First-principles data

## an O vacancy near the interface of orthorhombic HfO2(100) on amorphous SiO2, 4.5 Å into the orthorhombic HfO2 from interface 1, at a site bonded to 3 Hf
HSE06 results
remark: one site in one model
M_tot (spin) for charge state +2: 0.00 Bohr magnetons
minimum hafnium–hafnium separation across the vacancy in the +2 charge state: 3.84 Å

## interstitial O near the interface of SiO2 on 4H-SiC(11-20), 3.5 Å into the amorphous SiO2 from interface 1, bonded to 1 O + 1 Si at charge +1, bonded to 2 Si at charge -2
HSE06 results
remark: one site in one model
M_tot (spin) for charge state +1: 1 Bohr magnetons
shortest bond distance from the O atom, to a neighboring O, charge state +1: 1.328 Å
IAO atomic charge of O for the defect in charge state +1: -0.36 e
largest Hirshfeld-projected spin on any one atom, an O atom, charge state +1: 0.70 Bohr magnetons